DFT results

## 2H-aluminium nitride, Ti-Mg pair (Ti_Al–Mg_Al), charge +1, spin 1/2, about Cs symmetry, nucleus: N with 4 Al at 1.89 to 1.90 Å, 2.91 Å from the atom with the most spin
r²SCAN on HSE06 geometries results
quadrupole coupling eQVzz/h of ¹⁴N: 0.42 MHz
net spin on the atom (in its Voronoi cell): 0.065 electrons

## wurtzite gallium mononitride, Li-Ca pair (Li_Ga–Ca_Ga), charge -2, spin 1/2, about Cs symmetry, nucleus: N with 3 Ga at 1.88 to 1.89 Å and 1 Li at 2.00 Å, 3.11 Å from the atom with the most spin, mean of 2 alike
r²SCAN on HSE06 geometries results
quadrupole coupling eQVzz/h of ¹⁴N: -2.08 MHz
net spin on the atom (in its Voronoi cell): 0.029 electrons

## h-BN [P63/mmc], C on N's site next to a vacancy of B, at the measured lattice, charge -1, spin 1/2, about C1 symmetry, nucleus: N with 3 B at 1.42 to 1.63 Å, part of the defect, 2.82 Å from the atom with the most spin
r²SCAN on HSE06 geometries results
remark: a lower, rearranged state exists
quadrupole coupling eQVzz/h of ¹⁴N: -2.71 MHz
net spin on the atom (in its Voronoi cell): 0.004 electrons